Computed values

At the DFT-r2SCAN level, ZnNi(CN)4 in P42/mcm, #132 (no spin) shows a D_calc of 2.13 g/cm^3 and a cohesive energy (E_coh) of 5.41 eV/atom.
According to DFT-r2SCAN, Mn3MoN4 in I-42m has a D_calc of 5.36 g/cm^3, a formation energy ΔEcp relative to the most competing phases of 16 meV atom⁻¹ and a cohesive energy (E_coh) of 4.91 eV/atom.
At the DFT-r2SCAN level, Sc3TiTa4C8 in C2/m, #12 shows a D_calc of 9.15 g/cm^3, a formation energy ΔEcp relative to the most competing phases of 2 meV atom⁻¹, a cohesive energy (E_coh) of 7.69 eV/atom and a density of states at the Fermi level of 0.15 per eV per atom.
According to DFT-r2SCAN, AgIrO3 in Pn-3, #201 has a D_calc of 8.98 g/cm^3, a formation energy ΔEcp relative to the most competing phases of 83 meV atom⁻¹, a cohesive energy (E_coh) of 4.26 eV/atom and a density of states at the Fermi level of 0.37 per eV per atom.
At the DFT-r2SCAN level, RbBaZrNbO6 in F-43m shows a D_calc of 5.94 g/cm^3, a formation energy ΔEcp relative to the most competing phases of 7 meV atom⁻¹ and a cohesive energy (E_coh) of 6.36 eV/atom.
According to DFT-r2SCAN, SrZn2 in Imma, #74 has a D_calc of 5.18 g/cm^3, a formation energy ΔEcp relative to the most competing phases of -11 meV atom⁻¹, a cohesive energy (E_coh) of 1.83 eV/atom and a density of states at the Fermi level of 0.52 per eV per atom.
At the DFT-r2SCAN level, In(SeH)Se in Cc shows a D_calc of 4.51 g/cm^3, a formation energy ΔEcp relative to the most competing phases of 22 meV atom⁻¹ and a cohesive energy (E_coh) of 2.86 eV/atom.
At the DFT-r2SCAN level, SrGa6Al6O19 in P63mc, #186 shows a D_calc of 5.13 g/cm^3, a formation energy ΔEcp relative to the most competing phases of 6 meV atom⁻¹ and a cohesive energy (E_coh) of 5.71 eV/atom.
At the DFT-r2SCAN level, ordered CuGa0.5Al0.5Te2 in I-4, #82 shows a D_calc of 5.57 g/cm^3, a formation energy ΔEcp relative to the most competing phases of 1 meV atom⁻¹ and a cohesive energy (E_coh) of 3.30 eV/atom.
According to DFT-r2SCAN, Ru8PdPt in R3m, #160 has a D_calc of 13.35 g/cm^3, a formation energy ΔEcp relative to the most competing phases of 17 meV atom⁻¹, a cohesive energy (E_coh) of 6.01 eV/atom and a density of states at the Fermi level of 0.95 per eV per atom.
According to DFT-r2SCAN, BaAl4 in Cmcm, #63 has a D_calc of 3.41 g/cm^3, a formation energy ΔEcp relative to the most competing phases of 35 meV atom⁻¹, a cohesive energy (E_coh) of 3.53 eV/atom and a density of states at the Fermi level of 0.19 per eV per atom. When BaAl4 (I4/mmm) is measured, the density is 3.54 g/cm³ (X-ray density).
At the DFT-r2SCAN level, V2WC3 in Immm, #71 shows a D_calc of 9.43 g/cm^3, a formation energy ΔEcp relative to the most competing phases of 161 meV atom⁻¹, a cohesive energy (E_coh) of 6.99 eV/atom and a density of states at the Fermi level of 0.54 per eV per atom.
At the DFT-r2SCAN level, PdO2 in Pnma, #62 shows a D_calc of 6.98 g/cm^3, a formation energy ΔEcp relative to the most competing phases of 11 meV atom⁻¹ and a cohesive energy (E_coh) of 3.70 eV/atom. Experiment gives PdO2 (rutile, P42/mnm) a density of 7.44 g/cm³ (powder, pycnometric).
At the DFT-r2SCAN level, NaAgBeSiS4 in Pc, #7 shows a D_calc of 3.09 g/cm^3, a formation energy ΔEcp relative to the most competing phases of 33 meV atom⁻¹ and a cohesive energy (E_coh) of 3.93 eV/atom.
At the DFT-r2SCAN level, Ce4CuO9 in Fmmm, #69 shows a D_calc of 6.97 g/cm^3, a formation energy ΔEcp relative to the most competing phases of 47 meV atom⁻¹ and a cohesive energy (E_coh) of 6.49 eV/atom.
According to DFT-r2SCAN, Be3B2N4 in P63mc, #186 has a D_calc of 3.04 g/cm^3, a formation energy ΔEcp relative to the most competing phases of 185 meV atom⁻¹ and a cohesive energy (E_coh) of 5.88 eV/atom.
At the DFT-r2SCAN level, Hf3Pb2N2 in P63/mmc, #194 shows a D_calc of 12.48 g/cm^3, a cohesive energy (E_coh) of 5.92 eV/atom and a density of states at the Fermi level of 0.681 per eV per atom.
At the r2SCAN+rVV10 level, LaBi5Sb2S12 in P21/m, #11 shows a D_calc of 6.03 g/cm^3, a formation energy ΔEcp relative to the most competing phases of 18 meV atom⁻¹ and a cohesive energy (E_coh) of 3.64 eV/atom.
According to DFT-r2SCAN, Li4WO5 in I4, #79 has a D_calc of 5.48 g/cm^3, a formation energy ΔEcp relative to the most competing phases of 31 meV atom⁻¹ and a cohesive energy (E_coh) of 5.20 eV/atom.
According to DFT-r2SCAN, NdGaO3 in Pnma (no spin) has a D_calc of 7.50 g/cm^3. Measurements on NdGaO3 (orthorhombic, Pnma) find a density of 7.57 g/cm³ (single crystal).
At the r2SCAN+rVV10 level, BaSc4Ru2Ge in Cmcm, #63 shows a D_calc of 5.56 g/cm^3, a formation energy ΔEcp relative to the most competing phases of -3 meV atom⁻¹, a cohesive energy (E_coh) of 5.19 eV/atom and a density of states at the Fermi level of 0.25 per eV per atom.
At the DFT-r2SCAN level, Fe2Ir3 in R-3m, #166 shows a D_calc of 16.92 g/cm^3, a formation energy ΔEcp relative to the most competing phases of 88 meV atom⁻¹, a cohesive energy (E_coh) of 6.22 eV/atom and a density of states at the Fermi level of 0.88 per eV per atom.
According to r2SCAN+rVV10, ordered SnSe0.75S0.25 in Pm, #6 has a D_calc of 5.81 g/cm^3, a formation energy ΔEcp relative to the most competing phases of 3 meV atom⁻¹ and a cohesive energy (E_coh) of 3.62 eV/atom.
At the DFT-r2SCAN level, TiCuGe in I4/mmm, #139 shows a D_calc of 7.05 g/cm^3, a formation energy ΔEcp relative to the most competing phases of -39 meV atom⁻¹, a cohesive energy (E_coh) of 4.64 eV/atom and a density of states at the Fermi level of 0.31 per eV per atom.